First-principles data

formula	space group	case	theory	work function Φ [eV]
VCu2	I4/mmm	(101) surface, 9.8 Å film	WC	4.56